Computed values

| Formula | System | Functional | Remark | Result |
|---|---|---|---|---|
| an isolated pair of neutral Tc and Ba atoms | lowest electronic state found, relative to the separate atoms | scalar-relativistic r2SCAN | not checked against measurements | pair interaction energy at an interatomic distance of 0.8 Å 655.1 eV; pair interaction energy at an interatomic distance of 0.9 Å 415.5 eV; pair interaction energy at an interatomic distance of 1 Å 266.1 eV |
| Ne–Mn pair (neutral atoms, isolated) | lowest state found, E(AB) − E(A) − E(B) | scalar-relativistic ωB97M-V | not checked against measurements | pair interaction energy at an interatomic distance of 0.4 Å 1022.9 eV; pair interaction energy at an interatomic distance of 0.45 Å 716.7 eV; pair interaction energy at an interatomic distance of 0.5 Å 512.2 eV; pair interaction energy at an interatomic distance of 0.6 Å 280.1 eV; pair interaction energy at an interatomic distance of 0.7 Å 168.0 eV; pair interaction energy at an interatomic distance of 0.8 Å 108.5 eV |
| a-Al2O3 with a surface OH coverage of 7.2 per nm² | reaction Mo(CO)6 → Mo(CO)5* + CO at a full inhibitor layer of ethanethiol (bound by EtSH + OH* → C2H5S* + H2O; 4.5 per nm²), supercell area of 1.11 nm² | r2SCAN+rVV10 | not checked against measurements; one patch of a glass that a learned potential made; the slab has a lower form | reaction energy to the adsorbed products, relative to the separated reactants 1.98 eV; overall reaction energy, separated reactants to separated products 2.02 eV |
| nickel disilicide (553) surface | structure: fluorite (C1), reconstruction: none, vicinal to: (111), terrace termination: full Si-Ni-Si layer, edge termination: lowest in PBEsol energy at mid-range μ, least coordinated atom: Ni (CN 6), composition: stoichiometric | GGA-PBEsol | not checked against measurements | workfunction 4.67 eV |
| oxidative reaction of CH3C(O)OOH with the Si–Si linkage of the silicon model cluster SiH2(OH)–Si(SiH3)3 in aqueous medium | reactants plus 3 explicit H2O, etchant conc. 1 M, multistep oxidative route | r2SCAN-D4/SMD//B3LYP-D4 | this method missed its lab check | largest free energy barrier at 25 °C measured from the reactants or any preceding minimum 53.6 kJ/mol; common logarithm of the transition-state theory (TST) rate per bond per second in 1 molar etchant at 25 °C 3.4 |
| oxidative addition reaction IrH(PF3)3 + H2 → IrH3(PF3)3 in the gas phase | - | PW6B95-D3(BJ)//ωB97X-D3(BJ) | the same calculation in ωB97M-V missed its lab check on transition metals' reaction enthalpies | enthalpy change of the reaction at 298 K -104.2 kJ/mol |
| otherwise H-covered Si(001)-2×1 with rebonded SB steps | reaction SiHCl(g) → SiHCl* (addition to dangling bonds; the Si atom bridges the two sites) at two neighbouring rebonded atoms at a step's foot (bare Si and bare Si), 4.73 nm² cell | RPBE//r2SCAN+rVV10 | not checked against measurements; its electronic state is in doubt; one of the step's bonds has already formed | pre-reaction adsorption energy, negative when bound -1.64 eV |
| isolated Zn atom on a suspended pristine 1T-SnS2 monolayer | - | HSE06+rVV10 on r2SCAN+rVV10 geometries | not checked against measurements; may not be converged | through-plane migration barrier across the sheet from the landing site 3.67 eV |
| freestanding Hf0.5Zr0.5O2 membrane with (001) faces and 4 cation layers, derived from the polar oIII polymorph (Pca2_1) | alternately stacked Hf and Zr planes, polar direction parallel to c, bare faces designated by the polarization of the bulk-truncated slab | PBEsol on r2SCAN+rVV10 geometries | not checked against measurements | parent bulk phase energy with the monoclinic (P21/c) bulk set to zero 55.8 meV per cation |
| Si adatom on bcc W(110), one per surface cell | slab supercell with a 114 Å² surface area per side | LAK + Boltzmann transport | the same calculation in r2SCAN missed its lab check | non-specularity 1 − p of electron scattering (0 if specular) 0.313; excess resistivity × film thickness per surface, thick-film limit, mean over current directions 5.11 μΩ cm nm; one surface's contribution to (ρ − ρ0)d in a thick film with current along [001] 6.95 μΩ cm nm; one surface's contribution to (ρ − ρ0)d in a thick film with current along [1-10] 3.27 μΩ cm nm; diffuse scattering cross section per defect 32.4 Å²; ρt (defective) − ρt (clean), scaled to an areal defect density of 1 nm⁻² 5.29 μΩ cm nm |
| vitreous SiO2 | one HCl molecule | r2SCAN+rVV10 | not checked against measurements; a learned potential made the glass | median of ETS − E_gas for permeation over 5 cells (TS: highest point of the easiest path through the glass, gas: free-gas reference state) 1.21 eV; zero-point-corrected permeation barrier (maximum along the most favorable pathway through the glass, referenced to the isolated gas-phase species, median of 5 simulation cells) 1.28 eV; median diffusion barrier over 5 cells (highest point on the lowest-barrier path through the glass, relative to the lowest-energy site) 1.68 eV; median ZPE-corrected diffusion barrier over 5 cells, from the most stable site to the highest point of the easiest path through the amorphous network 1.70 eV |
| 4H-silicon carbide | V(C)–Si(C) complex, 4H polytype, charge +1, spin 1/2, on the quasi-cubic site of C and the quasi-cubic site of C, about C1 symmetry, nucleus: Si with 2 C at 1.89 Å and 2 Si at 2.20 to 2.56 Å, 3.2 Å from the atom with the most spin | PBEsol on HSE06 geometries | the isotropic part lacks core polarization | isotropic HFCC of ²⁹Si -185 MHz; ²⁹Si anisotropic HFCC A_aniso (A∥ = A_iso + 2A_aniso) -9.24 MHz |
| gas-phase reaction Y(hfac)3 + H2O → Y(OH)(hfac)2 + Hhfac | hfac: hexafluoroacetylacetonato | PBE0-D3(BJ) | not checked against measurements | reaction enthalpy ΔHr at T = 298 K 101.2 kJ/mol; ΔS_rxn at 298 K and 1 bar 55 J/(mol K) |
| a-HfO2 with a surface OH coverage of 6.7 per nm² | reaction FC6H4NH2 → FC6H4NH2* (which only swaps a proton with the surface), supercell area of 1.19 nm² | r2SCAN+rVV10 | this method missed its lab check on barriers; a lower path may exist; one patch of a glass that a learned potential made; the saddle may be that of another motion; the step only swaps a proton, and leaves the molecule whole | activation barrier from the adsorbed state 1.17 eV; transition-state level, with the zero of energy at the separated reactants -0.25 eV |
| gaseous SiH2IN(CH3)2 | - | ωB97X-D3(BJ) | - | electric dipole moment 2.30 D |
| CH3CHOH adsorbed on the Ir(111) surface | - | RPBE//rev-vdW-DF2 | the same calculation in rev-vdW-DF2 missed its lab check | formation energy referenced to gas-phase CH4, H2O and H2 2.34 eV |
| wurtzite ZnO alloyed with Cd at 16.7% of the cation sites | fully relaxed, single Zn40Cd8O48 SQS | LDA | not checked against measurements; the gap is narrow, which makes responses unsure | kt² 8.4 % |
| interstitial O in amorphous In-Ga oxide (In:Ga = 2:1) | at a site where it rests at charge 0 as a peroxide ion, with O bonded to Ga at 1.98 Å, In at 2.30 Å, In at 2.32 Å, and O bonded to Ga at 2.13 Å, In at 2.13 Å | HSE06 (relaxed in HSE06) | a learned potential made the glass; not checked against measurements, and a related check on crystals missed; one site in one model | (0/-) CTL below the CBM 0.45 eV; (-/2-) CTL below the CBM 1.41 eV; (0/2-) CTL above the VBM 1.52 eV; (0/-) CTL above the VBM 2.00 eV; (-/2-) CTL above the VBM 1.04 eV |
| a-InGaZnO (In:Ga:Zn = 2:2:1) | O atom (bonded to 1 In, 1 Ga and 2 Zn at 1.88 to 2.18 Å), no defects, quench #5 | LAK on r2SCAN geometries | such values missed their lab check; a learned potential made the glass | ¹⁷O quadrupole coupling C_Q (eQV_zz/h) 2.45 MHz |
| the gas-phase ion-pair formation e⁻ + GeMeI → GeMe⁺ + I⁻ + e⁻ | - | ωB97M-V//ωB97X-D3(BJ) | not checked against measurements | thermochemical onset at 0 K 6.77 eV |
| CF3CH=CHCF3 → CF3CHCHCF2 + F (gas phase) | parent molecule: (E)-1,1,1,4,4,4-hexafluoro-2-butene | r2SCAN-D4//ωB97X-D3(BJ) | not checked against measurements | dissociation energy at 0 K 4.54 eV |
| NiSi(010) surface step CH3NCH(ad) → CH2NCH(ad) + H(ad) (Ni/Si-terminated, cell edges b < a < c) | - | optB88-vdW//rev-vdW-DF2 | the same calculation in rev-vdW-DF2 missed its lab check | activation energy from the adsorbed reactant 0.80 eV |
| dangling bond on an N atom bonded to two Si, near the Si3N4–Si(001) interface | at a depth of 0.7 Å in the Si from interface 1 | r²SCAN | one site in one model; shallow levels aren't counted | single stable charge state over the full range of EF in the Si gap -1 e |
| decomposition of adsorbed SiCl3CH3 to adsorbed SiCl2CH3 and adsorbed Cl on silicon-terminated HfSi(210) (indexed with b < c < a) | - | RPBE//rev-vdW-DF2 | - | apparent activation barrier, referenced to the gas-phase reactant 0.58 eV |